[PBE0] zinc-blende aluminium arsenide: calculated smallest direct gap = 3.540 eV; vs experiment: smallest direct gap = 3.13 eV